{"compound": "tetragonal Sn8CoY2", "space_group": "P4/mmm, No. 123", "method": "SevenNet-0 (machine-learned potential)", "polycrystalline shear modulus in the Voigt-Reuss-Hill approximation [GPa]": 9.10, "Hill Young's modulus E_H [GPa]": 26.04, "c11 [GPa]": 76.81, "c12 [GPa]": 54.23, "c13 [GPa]": 58.26, "c33 [GPa]": 74.71}
{"compound": "trigonal YGa3In2N6", "space_group": "P3m1, No. 156", "system": "under biaxial strain of -1.5% in the (0001) plane", "method": "GGA-PBEsol", "atomic volume [Å^3/atom]": 13.5}
{"compound": "trigonal In5BN6", "space_group": "P31m, No. 157", "method": "GFN1-xTB (tight binding)", "B_0 [GPa]": 99}
{"compound": "MoS2", "system": "2D sheet, +0.8% in-plane biaxial strain", "method": "GGA-PBEsol", "electron affinity [eV]": 4.31}